Formula  Case  Method  Remark  Ru 3d5/2 CLS relative to the substrate component [eV]  Ru 3d5/2 core-level shift excluding final-state screening, relative to the same line of the substrate [eV]  Final-state term of ΔEB(Ru 3d5/2) relative to the substrate peak [eV]
pristine RuAl(110)  surface Ru atom (bonded to H, 6 Al and 4 Ru, and to C and Ga of the adsorbate; 0.2 Å above the adsorbate-free surface's top heavy atom) beside intact adsorbed GaEt3, adsorption density 1.00 nm⁻²  r²SCAN ΔSCF on r²SCAN+rVV10 geometries  its lab check passed, but had no case like this; partly dissociated, with a bond stretched by over 18%; at best metastable, as a reacted form is lower  0.13  0.23  -0.10